Simulation summary

[r2SCAN+rVV10] K4Y3NpSe8 (#166): electron DOS mass mde = 1.2 m0, 300 K effective density of conduction-band states NC = 3.3e+19 cm⁻³, energy of the next same-spin conduction band above the lowest conduction band = 0.00 eV, effective mass of a hole (m*h) = 3.5 m0, density of states effective mass of holes = 6.8 m0, effective density of states for holes at T = 300 K = 4.4e+20 cm⁻³
[r²SCAN] Na3PrPm2S6 (#12): electron DOS mass mde = 1.3 m0, 300 K effective density of conduction-band states NC = 3.9e+19 cm⁻³, energy of the next conduction band above the lowest one = 0.50 eV, effective mass of a hole (m*h) = 1.4 m0, density of states effective mass of holes = 4.4 m0, effective density of states for holes at T = 300 K = 2.3e+20 cm⁻³
[r2SCAN+rVV10] NaSrNpBr6 (#163): electron DOS mass mde = 18 m0, 300 K effective density of conduction-band states NC = 2e+21 cm⁻³, energy of the next same-spin conduction band above the lowest conduction band = 0.00 eV, spin splitting between the conduction band edges = 0.79 eV, density of states effective mass of holes = 8.6 m0, effective density of states for holes at T = 300 K = 6.3e+20 cm⁻³
[r²SCAN] OsCd2H6 (Fm-3m): electron DOS mass mde = 1.5 m0, 300 K effective density of conduction-band states NC = 4.6e+19 cm⁻³, energy of the next conduction band above the lowest one = 1.69 eV, effective mass of a hole (m*h) = 3.7 m0, density of states effective mass of holes = 26 m0, effective density of states for holes at T = 300 K = 3.4e+21 cm⁻³
[r²SCAN] Ba2(OH)2BrCl (P3m1): electron DOS mass mde = 0.42 m0, 300 K effective density of conduction-band states NC = 6.9e+18 cm⁻³, energy of the next conduction band above the lowest one = 0.62 eV, effective mass of a hole (m*h) = 7.9 m0, density of states effective mass of holes = 11 m0, effective density of states for holes at T = 300 K = 9.1e+20 cm⁻³
[r²SCAN] RuSbAs (#31): electron DOS mass mde = 1.5 m0, 300 K effective density of conduction-band states NC = 4.5e+19 cm⁻³, energy of the next conduction band above the lowest one = 0.45 eV, effective mass of a hole (m*h) = 0.64 m0, density of states effective mass of holes = 2.0 m0, effective density of states for holes at T = 300 K = 7.3e+19 cm⁻³
[r²SCAN] K(IF5)2(HF2) (#140): electron DOS mass mde = 1.8 m0, 300 K effective density of conduction-band states NC = 5.9e+19 cm⁻³, energy of the next conduction band above the lowest one = 0.24 eV, effective mass of a hole (m*h) = 13 m0, density of states effective mass of holes = 14 m0, effective density of states for holes at T = 300 K = 1.3e+21 cm⁻³
[r²SCAN] BaCaYSbO6 (#216): electron DOS mass mde = 0.39 m0, 300 K effective density of conduction-band states NC = 6.1e+18 cm⁻³, energy of the next conduction band above the lowest one = 0.45 eV, effective mass of a hole (m*h) = 2.1 m0, density of states effective mass of holes = 6.5 m0, effective density of states for holes at T = 300 K = 4.2e+20 cm⁻³
[r2SCAN+rVV10] Na3CeSb2Te6 (#12): electron DOS mass mde = 8.6 m0, 300 K effective density of conduction-band states NC = 6.3e+20 cm⁻³, energy of the next same-spin conduction band above the lowest conduction band = 0.00 eV, density of states effective mass of holes = 21 m0, effective density of states for holes at T = 300 K = 2.4e+21 cm⁻³, energy offset ΔE to the next same-spin valence band = 0.50 eV
[r²SCAN] Cs2Th(NO3)6 (#14): electron DOS mass mde = 14 m0, 300 K effective density of conduction-band states NC = 1.3e+21 cm⁻³, energy of the next conduction band above the lowest one = 0.00 eV, density of states effective mass of holes = 20 m0, effective density of states for holes at T = 300 K = 2.2e+21 cm⁻³, energy offset between the first and second valence bands = 0.00 eV
[r2SCAN+rVV10] CeP2Se6 (#84): electron DOS mass mde = 23 m0, 300 K effective density of conduction-band states NC = 2.7e+21 cm⁻³, energy of the next conduction band above the lowest one = 0.00 eV, effective mass of a hole (m*h) = 2.4 m0, density of states effective mass of holes = 5.1 m0, effective density of states for holes at T = 300 K = 2.9e+20 cm⁻³
[r2SCAN+U] ZnMnIrO6 (P-31c): electron DOS mass mde = 4.2 m0, 300 K effective density of conduction-band states NC = 2.2e+20 cm⁻³, energy of the next same-spin conduction band above the lowest conduction band = 0.00 eV, effective mass of a hole (m*h) = 3.7 m0, density of states effective mass of holes = 5.6 m0, effective density of states for holes at T = 300 K = 3.3e+20 cm⁻³